Simulation summary

solid Al2(NEt2)2(tBu)2H2, P21/c molecular solid, 2 f.u. in each primitive cell, hypothetical packing borrowed from the analogous gallium compound by rev-vdW-DF2 → mean Al-C bond length 2.003 Å, mean Al-N bond length 1.980 Å, shortest intermolecular H-H contact 2.25 Å, shortest intermolecular C-H contact 3.00 Å, shortest intermolecular C-C contact 3.61 Å, shortest intermolecular Al-C contact 4.39 Å
solid Al(CH2SiMe3)3 (CH2SiMe3 has SMILES C[Si](C)(C)[CH2-]), P-1 molecular solid, 2 f.u. in each primitive cell, hypothetical packing borrowed from the analogous indium compound by rev-vdW-DF2 → mean Al-C bond length 2.004 Å, shortest intermolecular C-H contact 2.70 Å, shortest intermolecular H-H contact 2.15 Å, shortest intermolecular C-C contact 3.39 Å, shortest intermolecular Al-Al contact 2.83 Å